{"formula": "hexagonal Li2Sb (lithium antimonide)", "sg": "No. 190", "case": "Sb-site As (11-fold site), 1 in every 12 substituted", "xc": "r2SCAN", "lattice constant a [Å]": 7.864, "lattice constant c [Å]": 6.569, "mean distance from the doped site to its 11 nearest neighbours [Å]": 2.821, "change in volume per atom [%]": -1.973}